Simulation summary

crystal & space group & method & result \\
\hline
(110)-oriented Ni$_8$Si surface & I4/mmm & r2SCAN & surface energy per unit area 2.43 J/m2 \\
Na2UO4 & Pbam & r2SCAN & ε$_∞$ 3.58; lowest zone-center optical phonon frequency 58 cm⁻¹; highest zone-centre phonon wavenumber with the longitudinal-optical (LO) correction 795 cm⁻¹ \\